{"compound": "Hf2Sc4CuAu", "space_group": "Pmmm, orthorhombic", "system": "[010]–[001] shear strain: +1.5%", "method": "r2SCAN meta-GGA", "mean nearest-neighbour distance [Å]": 2.944, "shortest Au–X distance (X in the first shell) [Å]": 2.885, "maximum first-shell Au–neighbour separation r_max [Å]": 3.203}
{"compound": "TiCoNi2", "space_group": "P4/mmm", "system": "+2% biaxial strain in the (001) plane", "method": "SevenNet-l3i5 (machine-learned potential)", "energy relative to the unstrained structure [meV per atom]": 6.992, "average of the two in-plane principal stresses (tension taken as positive) [GPa]": 4.617}
{"compound": "RbIn2TiCl6", "space_group": "R3, rhombohedral", "method": "PET-OMat-S (machine-learned potential)", "formation enthalpy [eV/atom]": -1.53}
{"compound": "RuNi3Al4", "space_group": "P4/mmm, tetragonal", "method": "N12-SX", "calculated Eg [eV]": 0.00}
{"compound": "C4H6N4O3S2", "space_group": "P-1", "system": "-1% biaxial strain in the (100) plane", "method": "r2SCAN+D4", "remark": "doubtful", "harmonic average of the effective mass of holes over crystal directions [mₑ]": 6.009}
{"compound": "akermanite Ca2MgSi2O7", "method": "r2SCAN meta-GGA", "energy at which optical absorption first reaches 10 per micrometre [eV]": 6.557, "power reflection coefficient at 589 nm [%]": 6.385, "RI at 589 nm": 1.676, "extinction coefficient k at 589 nm": 0.000, "RI at 193 nm": 2.009, "extinction coefficient k at 193 nm": 0.123, "experiment": "refractive index = 1.633 (akermanite, at 589 nm)"}
{"compound": "Mg4Sc2N", "space_group": "I4/mmm", "method": "GGA-PBEsol", "formation enthalpy [eV/atom]": -0.10}
{"compound": "Pt3Cu4", "space_group": "R3m, rhombohedral", "system": "at 6 GPa", "method": "TPSS", "DOS within ~0.2 eV of EF [states/eV per atom]": 0.477}